Calculated properties

PBEsol (partly with r2SCAN force constants) + T-matrix and Boltzmann transport predicts that an O atom occupying a C lattice site in 3C-silicon carbide (defect charge +2, concentration 1e20 cm⁻³, carrier-phonon scattering not included) (remark: the same calculation in r2SCAN missed its lab check on dopants that give free carriers; may not be converged in the phonon mesh) has a LTC at 300 K with the defect modelled solely by its mass difference ΔM of 477 W m⁻¹ K⁻¹.